* (2×1)-reconstructed Si(100) surface with each dimer atom capped by a single H, band of the C-H stretch of CH2 bonded to C and N (the lower in wavenumber of 2 such; one mode per cell) at the reacting site after the step Si-H* + Hf(NEtMe)4 → Si-NEtMe* + HfH(NEtMe)3, 1.2 nm² cell: rev-vdW-DF2 (remark: the product may have lower forms) harmonic wavenumber 2829 cm-1
* α-quartz SiO2 [P3221], N on O's site next to interstitial Li, charge +1, C1 symmetry, local vibrational mode: the only one, in a phonon gap: RPBE at r2SCAN's lattice (remark: its lab check passed, but had no case like this) harmonic wavenumber 964 cm-1